Calculations on SnGaMgS4 (Imma, no. 74) with HSE06 yield a calculated SOC-corrected band gap of 0.00 eV.
Calculations on HfPdCu (I4mm) with r²SCAN yield a calculated SOC-corrected band gap of 0.00 eV.
With r²SCAN, we obtain for Pt2Pd5Mn2 (P-1, no. 2) a calculated SOC-corrected band gap of 0.00 eV.
Calculations on Sc3Au4Ga2 (C2/m) with r²SCAN yield a calculated SOC-corrected band gap of 0.00 eV.
Calculations on TaMgTeO6 (P-31c, no. 163) with r²SCAN yield a calculated SOC-corrected band gap of 0.00 eV.
Calculations on Bi3Sn (Pmmn, no. 59) with r2SCAN+rVV10 yield a calculated SOC-corrected band gap of 0.00 eV.
With r²SCAN, we obtain for Zn2Pt2Ti3 (Cmmm, no. 65) a calculated SOC-corrected band gap of 0.00 eV.
With r²SCAN, we obtain for Ir3ZrSi2 (C2/m, no. 12) a calculated SOC-corrected band gap of 0.00 eV.
Calculations on Zr2Hf3N4 (C2/m, no. 12) with r²SCAN yield a calculated SOC-corrected band gap of 0.00 eV.
With r²SCAN, we obtain for SnRh3Sc2 (P-3m1, no. 164) a calculated SOC-corrected band gap of 0.00 eV.
With r²SCAN, we obtain for Ag2PtSc3 (P4/mmm, no. 123) a calculated SOC-corrected band gap of 0.00 eV.
With HSE06, we obtain for Bi3YLa2 (Immm, no. 71) a calculated SOC-corrected band gap of 0.00 eV.
Calculations on AuSrSi (P-6m2, no. 187) with r²SCAN yield a calculated SOC-corrected band gap of 0.00 eV.
With r²SCAN, we obtain for Ir3RhFe2 (Cmcm, no. 63) a calculated SOC-corrected band gap of 0.00 eV.
With r²SCAN, we obtain for Y3Pd8Au (R3m) a calculated SOC-corrected band gap of 0.00 eV.
With HSE06, we obtain for BiMg2 (P4/nmm, no. 129) a calculated SOC-corrected band gap of 0.00 eV.
Calculations on PdSnAs (P21/c) with HSE06 yield a calculated SOC-corrected band gap of 0.00 eV.
With r²SCAN, we obtain for Ba3Pt7Ag2 (R-3m) a calculated SOC-corrected band gap of 0.00 eV.
With HSE06, we obtain for Pd3MgCa2Sb4 (P-4m2, no. 115) a calculated SOC-corrected band gap of 0.00 eV.
With r2SCAN+rVV10, we obtain for Pt2BaAs (I-42d, no. 122) a calculated SOC-corrected band gap of 0.00 eV.
With r²SCAN, we obtain for Rh3TiHf4 (Pmmm, no. 47) a calculated SOC-corrected band gap of 0.00 eV.
Calculations on Al6Ir5 (Immm, no. 71) with r²SCAN yield a calculated SOC-corrected band gap of 0.00 eV.
Calculations on La6Si2Te3Se (C2/m, no. 12) with HSE06 yield a calculated SOC-corrected band gap of 0.00 eV.
With r²SCAN, we obtain for Pt2BaO4 (I4_1/a, no. 88) a calculated SOC-corrected band gap of 0.00 eV.